When MnSb2S4 (Pnma) is measured, the density is 4.512 g/cm³ (single crystal, 295 K, X-ray density, single-crystal X-ray diffraction). Within r2SCAN+rVV10, MnSb2S4 [Pnma, orthorhombic] is found to have a crystal density of 4.53 g cm⁻³, an energy above the convex hull of competing phases of 1 meV atom⁻¹ and a crystal binding energy relative to isolated atoms of 3.59 eV atom⁻¹.
Lu2MnSi4 [Amm2, orthorhombic] was studied in DFT-r2SCAN, where its crystal density equals 7.12 g cm⁻³, its energy above the convex hull of competing phases equals 88 meV atom⁻¹, its crystal binding energy relative to isolated atoms equals 4.86 eV atom⁻¹ and its Fermi-level density of states equals 0.35 per eV per atom.